DFT results

Q: What does DFT-r2SCAN give for LiNiO2 (space group C2/m) (remark: the magnetic order is undecided)?
A: The magnetic moment per atom is 0.00 μ_B/atom.

Task: estimate the DFT-r2SCAN result for WCoP (space group Pnma).
Answer: magnetic moment per atom 0.00 μ_B/atom